According to r2SCAN+rVV10, BaMg4Si2 (P42/mnm, No. 136) has a volume of 24 Å^3/atom.